* potassium lanthanum titanium oxide KLaTiO₄ in P4/nmm: DFT-r2SCAN shear modulus 48.9 GPa, Young's modulus 127 GPa
* aragonite-type europium(II) carbonate: r2SCAN+U, with Eu²⁺ and U = 5 eV position of the lowest empty 4f level by r2SCAN+U 13.0 eV, position of the highest filled 4f level by r2SCAN+U 2.3 eV
* lithium manganese vanadium iodide LiMnVI₆ in P312: r2SCAN+U+rVV10 formation energy -0.84 eV per atom
* manganese hafnium oxide MnHfO₃ in Pnma: r2SCAN+U density 7.95 g/cm³, energy above competing phases 40 meV/atom